DFT results

Co₂HfSi₂ (space group I4/mmm) (-2% biaxial strain in the (110) plane) was studied in LAK, where its N(E) within ~0.2 eV of EF equals 0.397 states/eV per atom.